transition-state theory on optB88-vdW//r2SCAN+rVV10 (no better than guessing on published processes) predicts that the initial uptake of MoF6 with no inhibitor on bare Mo(110) versus bare amorphous HfO2 (precursor at 10 Pa) (remark: r2SCAN+rVV10 missed its lab check on sticking probabilities; first steps on ideal surfaces, not a film's selectivity; one patch of a glass that a learned potential made; this approach missed its lab check on selectivity; uptake on Mo(110) may be too high; uptake on bare HfO2 may be too high) has a log10 of the adsorption rate ratio Mo(110)/bare HfO2 at 250 °C of 0.0, a log10 of the adsorption rate ratio Mo(110)/bare HfO2 at 400 °C of 0.0 and a log10 of the adsorption rate ratio Mo(110)/bare HfO2 at 550 °C of 0.0.